First-principles data

Crystal & Case & Method & Remark & Product-state length of the newly formed Si–S bond [Å] \\
\hline
amorphous SiO$_{2}$ with a methylated surface, used as a model of SiOCH, having 2.8 Si-CH$_{3}$ and 1.4 OH per square nanometer & reaction OH* + MeSH → SMe* + H2O (MeSH = methanethiol), lateral cell area: 1.45 nm² & r²SCAN+rVV10 & one patch of a glass that a learned potential made; the slab may have a lower form & 2.10 \\